DFT results

| compound | case | theory | remark | result |
|---|---|---|---|---|
| P_Ti in a-TiSi | sample mean, one value per site | DFT (r2SCAN) | not checked against measurements; a learned potential made the glass; other atoms move most in some hops; some hops don't start from their lowest state; sites were chosen for an easy hop of the host's atom | hopping barrier to a neighbouring vacant Ti site 0.37 eV |
| Zn on Ti's site in amorphous Ti38B25N37 | mean over sites | PBEsol on r2SCAN geometries | not checked against measurements; a learned potential made the glass; only 2 sites gave a value; sites were chosen for an easy hop of the host's atom | hopping barrier to a neighbouring vacant Ti site 0.13 eV; activation energy of the vacancy hop relative to that of Ti itself (difference in barriers minus vacancy binding) -0.98 eV |